DFT results

DFT-PBE run on NiFe in No. 166, neutral V(Fe), 32 atoms per supercell finished: average outward relaxation of the first-neighbor shell around the defect = -0.036 Å, largest host-atom relaxation distance = 0.048 Å
DFT-PBE run on KBa3Ru2O9 in No. 194, neutral V(O) (6-fold site), 30 atoms per supercell finished: average outward relaxation of the first-neighbor shell around the defect = -0.047 Å, largest host-atom relaxation distance = 0.373 Å